Computed values

FeCu2In4 (I4/mmm) by DFT (PBEsol) (remark: not the ground state; without LO-TO splitting) => highest-frequency Γ mode without LO–TO splitting 222 cm⁻¹
HfSn2GeO8 (C2/m) by r2SCAN meta-GGA (remark: without LO-TO splitting) => highest-frequency Γ mode without LO–TO splitting 793 cm⁻¹